## Li2LaBiSe4 (P2/m)
r2SCAN shifted to the HSE06 gap + spin-orbit coupling results
static refractive index n(0): 3.00
high-frequency dielectric constant: 9.00
refractive index at a wavelength of 589 nm: 3.91
optical birefringence (λ → ∞): 0.128
birefringence Δn at 589 nm: 0.408
direct absorption onset at α = 1 μm⁻¹: 2.07 eV

## CoV₂Ti₂ (I4/mmm, tetragonal)
r²SCAN results
bulk elastic modulus: 158 GPa

## LaScAu4Zn2 (R-3m)
r²SCAN results
formation energy: -0.65 eV per atom

## C₆H₁₁Cl₃O₂ (P2₁, monoclinic)
r2SCAN+rVV10 shifted to the HSE06 gap results
refractive index at 589 nm for light polarized at 12° to a: 1.63
refractive index at 19° from [001] at a wavelength of 589 nm: 1.66
n (E ∥ b, λ = 589 nm): 1.67

## CuMnLaGe₂ (I-4m2, tetragonal)
r²SCAN results
number of electrons in occupied 3d states per Cu atom: 9.7
occupied Cu 3d band centre relative to E_F: -3.37 eV
number of electrons in occupied 4s states per Ge atom: 1.4
occupied Ge 4s band centre relative to E_F: -9.06 eV
number of electrons in occupied 4p states per Ge atom: 3.2
occupied Ge 4p band centre relative to E_F: -3.07 eV

## C₁₈H₁₄N₂O₂ (P-1, triclinic)
HSE results
calculated E_g (direct): 3.62 eV
bandgap calculated with spin–orbit coupling (SOC): 3.49 eV

## Hf2RhPd5 (Pbam)
r²SCAN results
number of electrons in occupied 5d states per Hf atom: 2.8
occupied Hf 5d band centre relative to E_F: -3.06 eV
number of electrons in occupied 4d states per Rh atom: 8.4
occupied Rh 4d band centre relative to E_F: -2.24 eV
number of electrons in occupied 4d states per Pd atom: 9.2
occupied Pd 4d band centre relative to E_F: -3.12 eV

## V₂RbBr₆ (C2/m, monoclinic)
r2SCAN+U+rVV10 results
vanadium 3d density of states at the Fermi energy per eV per vanadium atom: 1.49
bromine 4p density of states at the Fermi energy per eV per bromine atom: 0.11

## Ru2ZrGa (Fm-3m)
r²SCAN results
d_NN(Ru–Ga): 2.71 Å
d_NN(Ru–Zr): 2.71 Å

## SbF₅ (antimony(V) fluoride) (C2/c, monoclinic)
r2SCAN+rVV10 results
second-order elastic constant C44: 3.7 GPa
second-order elastic constant C55: 25.0 GPa
second-order elastic constant C66: 9.4 GPa
second-order elastic constant C15: 4.3 GPa
second-order elastic constant C25: -1.7 GPa
second-order elastic constant C35: 22.3 GPa

## Co₂CaSi (R-3m, rhombohedral)
r²SCAN results
local magnetic moment on Ca: -0.05 μB
local magnetic moment on Co: 1.65 μB

## Li3TaO4 (P2/c)
r2SCAN shifted to the HSE06 gap results
static refractive index n(0): 1.91
high-frequency dielectric constant: 3.64
refractive index at a wavelength of 589 nm: 1.94
optical birefringence (λ → ∞): 0.052
birefringence Δn at 589 nm: 0.055
V-number: 43

## RuY₃O₇ (Amm2, orthorhombic)
r²SCAN results
average Y Bader charge: 2.25 e
average Ru Bader charge: 2.16 e
average O Bader charge: -1.27 e

## Sn₂PdRhLa (P4/nmm, tetragonal)
r²SCAN results
formation energy: -0.84 eV per atom

## Cu₄ZrHf₂Ge₄ (Immm, orthorhombic)
r²SCAN results
volume-normalized absorption cross section of a small nanosphere in water (400–700 nm): 10 μm²/μm³
volume-normalized absorption cross section of a small nanosphere in water (700–1350 nm): 5.7 μm²/μm³

## Bi₃O₄F (C2/m, monoclinic)
r2SCAN+rVV10 results
d_NN(Bi–O): 2.11 Å
d_NN(Bi–F): 2.50 Å